Simulation summary

When a neutral Te vacancy in PtTe in R-3m (28-atom cell) is calculated with r2SCAN+rVV10, the electronic DOS in a window of about ±0.4 eV centered on the Fermi energy is 0.460 states/eV per atom.